First-principles data

With WC, we obtain for FePt3Ni2 (space group #47) (remark: doubtful: it includes the strain energy of another functional's geometry) a formation energy of -0.13 eV per atom.